DFT results

1. Ni diffusion along the Σ3 (112)[1-10] symmetric tilt grain boundary in fcc Al: r²SCAN (remark: this method missed its lab check; may depend on the cell's width) Ni interstitial/interstitialcy migration energy, [11-1] direction 1.59 eV